{"compound": "Ga4Ge2TeSe", "space_group": "I-4", "method": "PET-MAD-S 1.6 (machine-learned potential)", "ΔH_f [eV/atom]": -0.28}
{"compound": "TaMoPt2Al4", "space_group": "Pmmm", "method": "PET-OMAD-S (machine-learned potential)", "ΔH_f [eV/atom]": -0.50}
{"compound": "Hf3TaC2N2", "space_group": "#65", "method": "DFT-LDA", "ΔH_f [eV/atom]": -1.50}
{"compound": "CaAg2SiSTe3", "space_group": "#8", "method": "BEEF-vdW", "ΔH_f [eV/atom]": -0.52}
{"compound": "ScAgCuIn", "space_group": "#216", "method": "AM05", "ΔH_f [eV/atom]": -0.31}
{"compound": "B2NP", "space_group": "#156", "method": "DFT (PBEsol)", "ΔH_f [eV/atom]": -0.34}
{"compound": "MgCd3STe3", "space_group": "#6", "method": "DFT (PBEsol)", "ΔH_f [eV/atom]": -0.55}
{"compound": "Mg2Hg2S3Se", "space_group": "#156", "method": "r2SCAN meta-GGA", "ΔH_f [eV/atom]": -0.92}